Simulation summary

| Crystal | Space group | System | Functional | Adsorption energy of intact H2O (r²SCAN) [eV] |
|---|---|---|---|---|
| Pd5B | P21/c | (110) surface | r2SCAN | -0.68 |
| B11 TiAg | P4/nmm | (001) surface | r2SCAN | -0.25 |
| D0a NbPt3(010) surface | - | - | r2SCAN | -1.03 |
| Fe3Co4Ge2(01-13) surface | P-3m1, no. 164 | - | r2SCAN | -0.46 |
| Ca2In | Pnma | (210) surface | r2SCAN | -1.09 |
| Mn3CoB4 | Pm | (101) surface | r2SCAN | -0.50 |
| CaCu5-type LaCu5(10-10) surface | P6/mmm, no. 191 | - | r2SCAN | -0.89 |
| Hf3SiC(130) surface | Cmcm, no. 63 | - | r2SCAN | -1.03 |
| Co3InSn2 | P6/mmm | (10-10) surface | r2SCAN | -0.57 |
| PdGaSn(111) surface | F-43m, no. 216 | - | r2SCAN | -0.41 |
| Zr2CuGe4(010) surface | Cmcm, no. 63 | - | r2SCAN | -0.48 |
| Ni15PdAl4(115) surface | P4/mmm, no. 123 | - | r2SCAN | -0.50 |